Q: What does DFT-r2SCAN give for thallium zinc phosphate (TlZnPO4) (P21, no. 4)?
A: The average Bader volume per Tl atom is 29.7 Å^3, the average Bader volume per Zn atom is 10.7 Å^3, the average Bader volume per P atom is 2.8 Å^3 and the average Bader volume per O atom is 15.5 Å^3.

Task: estimate the DFT-r2SCAN result for SrLa2YS4 (P2/m).
Answer: average Bader charge of Sr 1.42 e, average Bader charge of La 1.56 e, average Bader charge of Y 1.83 e and average Bader charge of S -1.59 e

Q: What does DFT-r2SCAN give for TbRhIn (P-62m) (remark: metallic, and in good metals electrons carry most of the heat)?
A: The K/μ is 3.33, the longitudinal acoustic velocity is 3.90 km s⁻¹, the sound velocity vT (shear mode) is 1.81 km s⁻¹, the average acoustic velocity is 2.04 km s⁻¹, the characteristic Debye temperature Θ is 219 K and the κ_min is 0.55 W/(m·K).

Task: estimate the r²SCAN+SOC result for Ag2KRbBr4 (I222, no. 23).
Answer: hole-band spin splitting 0.00 meV, valence-band linear Rashba/Dresselhaus spin-splitting coefficient 0.05 eV Å and conduction band spin-splitting energy 0.00 meV

Task: estimate the DFT-r2SCAN result for Ca2Pd2Cu (Fdd2).
Answer: perceptual lightness L* 74, CIE 1976 a* coordinate 0.00, CIE b* 2 and C* 2

Task: estimate the DFT-r2SCAN result for WOs3K2O12 (Cm, no. 8).
Answer: electron effective mass along the a axis 1.9 m₀ and conduction-band effective mass along b 3.4 m₀

Task: estimate the DFT-r2SCAN result for RhNiMg2 (Fm-3m, no. 225).
Answer: 400–700 nm absorption cross section per volume of a sphere in water in the small-particle limit 25 μm²/μm³ and 700–1350 nm absorption cross section per volume of a sphere in water in the small-particle limit 5.1 μm²/μm³

Q: What does DFT-r2SCAN give for GaZn3Mg2 (Cm, no. 8)?
A: The electric field gradient Vzz at Ga is 5.22 ×10²¹ V/m², the EFG asymmetry parameter η at the Ga site is 0.32, the magnitude of the Ga quadrupole coupling constant is 21.6 MHz and the highest Ga NQR frequency is 11.0 MHz.

Task: estimate the r²SCAN+rVV10 result for MnRb2Se2S (P-1, no. 2).
Answer: electron DOS effective mass 10 m₀, effective density of states in the conduction band at 300 K 8.2e+20 cm^-3, energy of the next same-spin conduction band above the lowest conduction band 0.00 eV, mh* 8.7 m₀, hole density-of-states effective mass 8.3 m₀ and valence-band effective DOS at 300 K 6e+20 cm^-3

Task: estimate the DFT-r2SCAN result for Bi2CdTcO6 (R3).
Answer: theoretical smallest direct band-gap energy Eg,dir 1.61 eV and theoretical band gap with SOC 1.29 eV

Q: What does DFT-r2SCAN give for Y2P (Pnma, no. 62)?
A: The ρ × λ (worst axis) is 32.8 ×10⁻¹⁶ Ω m².

Q: What does DFT-r2SCAN give for Al2Au4Y3 (Amm2, no. 38)?
A: The hyperbolic spectral bandwidth Δ(ħω) is 0.00 eV and the mean imaginary part of the interband dielectric function from 800 to 2500 nm is 31.